First-principles data

SevenNet-0 (machine-learned potential) gives orthorhombic lanthanum nickel antimonide La2NiSb (space group #62) a formation energy of -0.8 eV per atom.
r2SCAN meta-GGA gives SrAu4Bi4 (space group I4/m) a formation energy of -0.2 eV per atom.